Crystal & Symmetry & Method & Theoretical band gap less the depth of the self-trapped hole's level [eV] \\
\hline
Ba2KNbO6 & Pnma & derived from HSE06, and from the study of self-trapping (r2SCAN, with the carrier's self-interaction removed) & 1.37 \\
CsTcO4 (cesium pertechnetate) & Pnma & derived from HSE06, and from the study of self-trapping (r2SCAN+rVV10, with the carrier's self-interaction removed) & 3.14 \\
SrCa(O2)(OH)2 & P2/m & derived from HSE06, and from the study of self-trapping (r2SCAN+rVV10, with the carrier's self-interaction removed) & 1.90 \\
langasite-type strontium gallium germanate & - & derived from HSE06, and from the study of self-trapping (r2SCAN, with the carrier's self-interaction removed) & 2.39 \\
FMgO4Tc & C2/c & derived from HSE06, and from the study of self-trapping (r2SCAN+rVV10, with the carrier's self-interaction removed) & 2.87 \\
OSSi & C2 & derived from HSE06, and from the study of self-trapping (r2SCAN+rVV10, with the carrier's self-interaction removed) & 4.36 \\
alpha-TeO2 & P41212 & derived from HSE06, and from the study of self-trapping (r2SCAN, with the carrier's self-interaction removed) & 3.21 \\
Cs2F6GaIn & Fm-3m & derived from HSE06, and from the study of self-trapping (r2SCAN+rVV10, with the carrier's self-interaction removed) & 1.84 \\
Rb2TeO4 (rubidium tellurate) & C2/m & derived from HSE06, and from the study of self-trapping (r2SCAN, with the carrier's self-interaction removed) & 2.04 \\
La5Li2O26Si6Y3 & P3 & derived from HSE06, and from the study of self-trapping (r2SCAN, with the carrier's self-interaction removed) & 2.10 \\
Ca3O13Sr2V3 & P-6 & derived from HSE06, and from the study of self-trapping (r2SCAN+rVV10, with the carrier's self-interaction removed) & 1.60 \\
tetragonal lead tellurite & - & derived from HSE06, and from the study of self-trapping (r2SCAN, with the carrier's self-interaction removed) & 2.40 \\